HSE06 on r2SCAN geometries gives an O atom (bonded to 1 In, 1 Ga and 2 Zn; 3.32 Å from the defect) at an O vacancy holding one H (charge +1; as H on metal; the missing O was bonded to 1 In and 2 Ga; nearest metals Ga at 1.5 Å, Ga at 2.0 Å, In at 2.5 Å, In at 3.2 Å and Ga at 3.6 Å) in a-InGaZnO4 cooled at a rate of 3 × 10¹² K/s (remark: such values missed their lab check; a learned potential made the glass; includes a lasting rearrangement of the glass) a quadrupole coupling C_Q of ¹⁷O of -3.46 MHz.